Calculated properties

transition-state theory with Eckart tunneling on r²SCAN-D4//ωB97X-D3(BJ) predicts that the gas-phase oxidative addition PtCl2(CO)2 + H2 → PtH2Cl2(CO)2 (remark: the same calculation in ωB97M-V missed its lab check on rates; may be far slower at low pressure) has a log10 of the rate constant in cm³ molecule⁻¹ s⁻¹ (100 °C, high-pressure limit) of -31.9, a log10 of the rate constant in cm³ molecule⁻¹ s⁻¹ (200 °C, high-pressure limit) of -27.6, a log10 of the rate constant in cm³ molecule⁻¹ s⁻¹ (300 °C, high-pressure limit) of -24.8 and a log10 of the rate constant in cm³ molecule⁻¹ s⁻¹ (400 °C, high-pressure limit) of -22.8.

transition-state theory with Eckart tunneling on ωB97M-V//ωB97X-D3(BJ) predicts that the gas-phase ligand exchange MoO2Br2 + AlH3 → MoH(O)2Br + AlH2Br (remark: not checked against measurements; in ωB97M-V at 300 °C it's limited by collisions, so only an upper bound; overstated, as the saddle lies below the reactants) has a log10 of the rate constant in cm³ molecule⁻¹ s⁻¹ (100 °C, high-pressure limit) of -9.4, a log10 of the rate constant in cm³ molecule⁻¹ s⁻¹ (200 °C, high-pressure limit) of -9.3, a log10 of the rate constant in cm³ molecule⁻¹ s⁻¹ (300 °C, high-pressure limit) of -9.3 and a log10 of the rate constant in cm³ molecule⁻¹ s⁻¹ (400 °C, high-pressure limit) of -9.3.

transition-state theory with Eckart tunneling on PW6B95-D3(BJ)//ωB97X-D3(BJ) gives the gas-phase reaction RuO4 + cyclo[NHSiH2NHSiH2] → RuO3(cyclo[NSiH2NHSiH2])(OH) (second reactant: a molecular model of a silazane ring of two Si; surface modeled: silicon nitride) (remark: not checked against measurements; a structure keeps a stray imaginary mode; spin-contaminated) a log10 of the rate constant in cm³ molecule⁻¹ s⁻¹ (100 °C, high-pressure limit) of -32.2, a log10 of the rate constant in cm³ molecule⁻¹ s⁻¹ (200 °C, high-pressure limit) of -28.4, a log10 of the rate constant in cm³ molecule⁻¹ s⁻¹ (300 °C, high-pressure limit) of -25.9 and a log10 of the rate constant in cm³ molecule⁻¹ s⁻¹ (400 °C, high-pressure limit) of -24.1.

transition-state theory with Eckart tunneling on r²SCAN-D4//ωB97X-D3(BJ) predicts that the gas-phase abstraction Ru(PhEt)(chd) + H → Ru(cyclo[C(CHCH3)CHCHCHCHCH])(chd) + H2 (PhEt: ethylbenzene, chd: 1,3-cyclohexadiene) (remark: not checked against measurements) has a log10 of the rate constant in cm³ molecule⁻¹ s⁻¹ (100 °C, high-pressure limit) of -10.8, a log10 of the rate constant in cm³ molecule⁻¹ s⁻¹ (200 °C, high-pressure limit) of -10.8, a log10 of the rate constant in cm³ molecule⁻¹ s⁻¹ (300 °C, high-pressure limit) of -10.7 and a log10 of the rate constant in cm³ molecule⁻¹ s⁻¹ (400 °C, high-pressure limit) of -10.7.

transition-state theory with Eckart tunneling on CCSD(T)//ωB97X-D3(BJ) gives the gas-phase oxidative addition PtCl2(CO)2 + SiH4 → PtH(SiH3)Cl2(CO)2 (remark: the same calculation in ωB97M-V missed its lab check on rates; may be far slower at low pressure; its basis overbinds saddles with such heavy atoms, so the barrier is probably too low) a log10 of the rate constant in cm³ molecule⁻¹ s⁻¹ (100 °C, high-pressure limit) of -25.0, a log10 of the rate constant in cm³ molecule⁻¹ s⁻¹ (200 °C, high-pressure limit) of -22.3, a log10 of the rate constant in cm³ molecule⁻¹ s⁻¹ (300 °C, high-pressure limit) of -20.6 and a log10 of the rate constant in cm³ molecule⁻¹ s⁻¹ (400 °C, high-pressure limit) of -19.3.

transition-state theory with Eckart tunneling on PW6B95-D3(BJ)//ωB97X-D3(BJ) predicts that the gas-phase ligand exchange Si(CH3)3(N(CH3)2) + Si2H6 → SiH(CH3)3 + CH3N(CH3)SiH2SiH3 (remark: not checked against measurements) has a log10 of the rate constant in cm³ molecule⁻¹ s⁻¹ (100 °C, high-pressure limit) of -32.2, a log10 of the rate constant in cm³ molecule⁻¹ s⁻¹ (200 °C, high-pressure limit) of -28.7, a log10 of the rate constant in cm³ molecule⁻¹ s⁻¹ (300 °C, high-pressure limit) of -26.4 and a log10 of the rate constant in cm³ molecule⁻¹ s⁻¹ (400 °C, high-pressure limit) of -24.8.

transition-state theory with Eckart tunneling on ωB97M-V//ωB97X-D3(BJ) gives the gas-phase oxidative addition RhCl(CO) + SiH2Cl2 → Rh(SiH2Cl)Cl2(CO) (remark: this method missed its lab check on rates; a lower saddle may exist; needs a change of spin, so may be far slower; overstated, as the saddle lies below the reactants; may be far slower at low pressure) a log10 of the rate constant in cm³ molecule⁻¹ s⁻¹ (100 °C, singlet path, high-pressure limit) of -11.7, a log10 of the rate constant in cm³ molecule⁻¹ s⁻¹ (200 °C, singlet path, high-pressure limit) of -12.3, a log10 of the rate constant in cm³ molecule⁻¹ s⁻¹ (300 °C, singlet path, high-pressure limit) of -12.7 and a log10 of the rate constant in cm³ molecule⁻¹ s⁻¹ (400 °C, singlet path, high-pressure limit) of -12.9.

transition-state theory with Eckart tunneling on r²SCAN-D4//ωB97X-D3(BJ) gives the gas-phase reaction Si(OCH3)3(CH2CH2CH3) + Si(O)(OSiH3)3 → Si(OCH3)3(CH2CH2CH2) + Si(OH)(OSiH3)3 (second reactant: a molecular model of a non-bridging oxygen, which is an Si-O radical; surface modeled: silica) (remark: not checked against measurements; overstated, as the saddle lies below the reactants) a log10 of the rate constant in cm³ molecule⁻¹ s⁻¹ (100 °C, high-pressure limit) of -11.8, a log10 of the rate constant in cm³ molecule⁻¹ s⁻¹ (200 °C, high-pressure limit) of -13.0, a log10 of the rate constant in cm³ molecule⁻¹ s⁻¹ (300 °C, high-pressure limit) of -13.8 and a log10 of the rate constant in cm³ molecule⁻¹ s⁻¹ (400 °C, high-pressure limit) of -14.3.